Compound, Space group, Case, Theory, Remark, Result
hydroxylated (101) face of α-cristobalite (SiO2) bearing 4.9 Q³ silanols per nm², -, "etch step (*O)3SiF + HCl(g) + NH3(g) → (*O)2SiClF + *OH + NH3(g) (HCl breaking the Si-O back bond, with NH3 as the proton's relay), 1.63 nm² slab model", HSE06-D3(BJ)//r²SCAN+rVV10, r2SCAN+rVV10 missed its lab check on barriers; a higher saddle may lie on the way; the saddle covers only a later part of the step, barrier height relative to the separated reactants 0.19 eV
diamond-cubic Ge, Fd-3m, "substitutional gold (Au(Ge)), at the measured lattice, charge -1, atom: Ge with 3 Ge at 2.42 to 2.45 Å and 1 Au at 2.43 Å, 2.4 Å from the defect", PBEsol ΔSCF on r²SCAN geometries, "such values missed their lab check; the ground state's spin is unsure; one k-point can split like atoms by about 0.3 eV; less sure, as charge may have moved towards the hole", Ge 2p core-level shift relative to the perfect crystal -0.69 eV
zircon-type ZrSiO4, -, "fluorine–lanthanum complex (F(O)–La(Zr)), charge +1, spin 1/2, about C1 symmetry, nucleus: O with 1 Si at 1.60 Å, 1 Zr at 2.14 Å and 1 La at 2.45 Å, 2.43 Å from the atom with the most spin", r²SCAN on HSE06 geometries, the defect's images may have set the spin's place; in a test radical the isotropic part was over 25% off the all-electron value, isotropic ¹⁷O hyperfine constant A_iso -9.75 MHz; uniaxial hyperfine constant b of the oxygen-17 nucleus (A∥ = a + 2b) -16.9 MHz
amorphous Ga2O3, -, "O atom (of a hydroxyl; neighbours Ga at 1.83 Å (which has 4 O), Ga at 1.94 Å (4 O); H at 1.006 Å; 1.01 Å from the defect) at interstitial H (charge +1; as a hydroxyl; nearest metals Ga at 2.3 Å, Ga at 2.4 Å, Ga at 2.4 Å, Ga at 2.5 Å and Ga at 2.9 Å)", r²SCAN ΔSCF, "a learned potential made the glass; without the cell's charged background, about 0.2 eV higher per unit of positive charge", O 1s XPS binding energy shift vs. the mean over O atoms in the defect-free film 1.14 eV
second intermediate in the aqueous cleavage of the Ge-Ge bond of GeH2(GeH3)-GeH3 (a cluster model of germanium) by F⁻, -, "6 further explicit waters, etchant at 1 mol/L, direct path with no adduct; at this point: with the bond broken and a new group on the center", ωB97M-V/SMD//B3LYP-D4, -, partial charge on the central Ge from IAO population analysis 0.70 e; IAO partial charge of the leaving germanium atom -0.39 e
amorphous In-Ga-Zn-O (In:Ga:Zn = 3:1:1), -, "O atom (bonded to 3 Ga; 3.00 Å from the defect) at interstitial H (charge -1; as H on metal; nearest metals In at 1.8 Å, In at 2.3 Å, In at 2.7 Å, In at 3.0 Å and Ga at 3.2 Å)", DFT-r2SCAN, "not checked against measurements; a learned potential made the glass; usually not the lowest form at this charge; without the cell's charged background, about 0.2 eV higher per unit of positive charge; with the core hole its sign may differ", initial-state ΔBE(O 1s) vs. the O mean in the defect-free film 0.07 eV; initial-state O 1s core-level binding energy shift relative to the same atom in the defect-free structure 0.04 eV
"SrZrO3 (perovskite, 8 f.u. cell, 2 Sn in place of Zr)", -, "one quasirandom arrangement, vanishing stress tensor, sp. gr. P21/m", r²SCAN+rVV10, not checked against measurements, normalized projection of the VBM onto O atoms 0.96; normalized projection of the CBM onto O atoms 0.39; normalized projection of the CBM onto Sn atoms 0.35; normalized projection of the CBM onto Zr atoms 0.21; normalized projection of the CBM onto Sr atoms 0.05
cubic BAs, -, "gold atom occupying a boron lattice site (Au(B)), Δμ_i = 0 for all elements, relative to the elemental phases", r²SCAN with HSE06 band edges, not converged with the cell's size; not checked against measurements, defect formation enthalpy with the Fermi energy at midgap 3.83 eV; lowest-formation-energy charge state at midgap 0.00 e
In-Zn-O in the amorphous phase (In:Zn at. ratio 1:2), -, "O atom (bonded to 1 In and 4 Zn; 3.07 Å from the defect) at an O vacancy holding one H (charge +1; as H on metal; the missing O was bonded to 2 In and 2 Zn; nearest metals Zn at 1.9 Å, In at 2.1 Å, In at 2.2 Å, Zn at 2.7 Å and Zn at 3.4 Å)", DFT-r2SCAN, "not checked against measurements; a learned potential made the glass; includes a lasting rearrangement of the glass; without the cell's charged background, about 0.2 eV higher per unit of positive charge; with the core hole its sign may differ", initial-state ΔBE(O 1s) vs. the O mean in the defect-free film -0.27 eV; initial-state O 1s core-level binding energy shift relative to the same atom in the defect-free structure -0.16 eV
CCCH(O)O* dissociation into HCOO* and C2* on Ir(100), -, -, rev-vdW-DF2, not checked against measurements, reaction energy for separately adsorbed reactants and products -0.76 eV
anatase TiO2 co-doped with 1 La and 1 Sb on Ti sites per 16 formula units, -, "most stable arrangement identified, P1 cell fully relaxed at 0 GPa, ideal anatase axis convention with a ≤ b", PBEsol on r²SCAN+rVV10 geometries, this method missed its lab check; functionals give different space groups, aa component of the electronic dielectric tensor 6.20; ε_∞ (E ∥ b) 6.25; cc component of the high-frequency dielectric tensor ε_∞ 5.71
HfSiO4, I4_1/amd, strontium atom occupying a hafnium lattice site (Sr(Hf)), DFT-r2SCAN, -, number of singly occupied orbitals in the 0 charge state 0.0; number of singly occupied orbitals in the -1 charge state 1; number of singly occupied orbitals in the -2 charge state 0.0
dissociation of adsorbed MoO2I2 into adsorbed MoOI2 and O on Si-precovered Mo(110) (10.7 Si atoms per nm²), -, lateral cell area: 1.12 nm², rev-vdW-DF2, "the surface itself rearranges; the layer rearranges into a higher form than its reference, and a lower one may exist; DFT didn't follow the whole path; a reactant or product has no intact minimum", Mo-O bond length in the transition state (breaking bond) 2.28 Å; magnitude of the TS imaginary frequency with the slab atoms held fixed 25 1/cm; net atomic Bader charges summed over the adsorbate in the transition state -2.81 e
hydrogenated a-SiC containing 42 atom % H (Si40C44H60 supercell), -, "reaction Si-H + H2S → Si-SH + H2 of one molecule with one Si-H bond, one 1.48 Å bond chosen as representative, whose attacked Si has 1 H, 1 C and 2 Si neighbours and whose leaving H has 1 Si", r²SCAN+rVV10, this method missed its lab check on reaction energies; the glass is a bond-switching model, Gibbs free energy of reaction at 25 °C with the byproduct released to the gas phase and each gas at 1 bar 0.44 eV; Gibbs free energy of reaction at 400 °C with the byproduct released to the gas phase and each gas at 1 bar 0.57 eV; Gibbs free energy of reaction at 900 °C with the byproduct released to the gas phase and each gas at 1 bar 0.71 eV
Ru, P6_3/mmc, "randomly distributed substitutional Ti on Ru sites, c = 3.1/100 per lattice site", DFT-PBEsol, -, minimum interatomic distance r_min for Ti-Ti pairs 2.75 Å; shortest Ti–Ru distance 2.57 Å; minimum interatomic distance r_min for Ru-Ru pairs 2.57 Å
ZnO, P6_3mc, "wurtzite phase, (11-20) biaxial tension, equal in-plane strains, zero stress normal to the plane", DFT-r2SCAN, -, volume strain ε_V at 0.8% in-plane biaxial strain 0.7 %; volume strain ε_V at 2% in-plane biaxial strain 1.8 %; volume strain ε_V at 4% in-plane biaxial strain 3.8 %; volume strain ε_V at 6% in-plane biaxial strain 6.1 %; volume strain ε_V at 8% in-plane biaxial strain 8.7 %; volume strain ε_V at 10% in-plane biaxial strain 11.7 %